Br1 Cl2 In1 in P-1 by r2SCAN+rVV10 shifted to the HSE06 gap -> static refractive index n(0) 1.89, electronic contribution to the dielectric constant 3.57, index of refraction at 589 nm 1.94, birefringence in the long-wavelength limit 0.054, optical anisotropy Δn (589 nm) 0.062, Abbe number 28